Computed values

compound, space group, case, method, result
TlGa3As4, I-42m, -, r2SCAN+rVV10, shear modulus 39 GPa; Young's modulus 98 GPa
Mn2Co3Ni, Cmmm, -, r2SCAN, energy of formation -0.06 eV per atom
Na2WO4, Fddd, -, r2SCAN, bulk modulus 38 GPa
Al2S3 (01-12), R-3c, -, r2SCAN, semilocal ionisation energy 6.47 eV; semilocal electron affinity 3.59 eV
Y4Hf4N7, P-3m1, -, r2SCAN, net moment 0.00 μB per atom
Hf5GaGe3, P63/mcm, -, r2SCAN, volume 18.3 Å³ per atom
CuAlHf2N4, P3m1, -, r2SCAN, net moment 0.00 μB per atom
Mg2Nb5Ir5Zn3Sb2, Imm2, -, r2SCAN, energy of formation -0.44 eV per atom
W7Fe12Ga6, R-3m, -, r2SCAN, volume 13.7 Å³ per atom
CuNb2O6, I222, -, r2SCAN+U, bulk modulus 170 GPa
Hg3Si4O8 (0001), R-3m, -, r2SCAN, surface energy 0.04 J/m²
Ag2CdGeS4, I-4, -, r2SCAN+rVV10, energy of formation -0.43 eV per atom
clinopyroxene CaZnGe2O6, C2/c, -, r2SCAN, shear modulus 50 GPa; Young's modulus 130 GPa
Ba2Ge2BN, Imm2, species: N2, r2SCAN+rVV10, energy to give off N2 4.77 eV per molecule; mass that the first step gives off as N2 3.1 %
SrSiO3, Cmcm, -, r2SCAN+rVV10, shear modulus 46 GPa; Young's modulus 116 GPa
CaSc4InN3 (010), Cmcm, -, r2SCAN, surface energy 0.35 J/m²
Gd4V3O4Se5, R-3m, -, r2SCAN, density 7.00 g/cm³; energy above competing phases 27 meV/atom; cohesive energy 5.83 eV/atom
Na7TlCl8, Fm-3m, -, r2SCAN+rVV10, bulk modulus 28 GPa
VO(AsO4), P4/n, -, HSE06, theoretical band gap 3.81 eV
LaPaO4, I41/amd, -, HSE06, theoretical least direct gap 4.66 eV; density 8.68 g/cm³; energy above competing phases 39 meV/atom
Nb3Pd7Te2, Immm, -, PBEsol, shear modulus 40 GPa; Young's modulus 98 GPa
Fe3(BO3)2, Pnnm, -, r2SCAN, theoretical band gap 0.47 eV
SrPtSb, P-6m2, face: (0 0 1), r2SCAN, surface energy of the lowest termination of (001) 0.93 J/m²
Ga16As15I, P3m1, -, r2SCANh, theoretical least direct gap 1.50 eV; density 5.28 g/cm³; energy above competing phases 83 meV/atom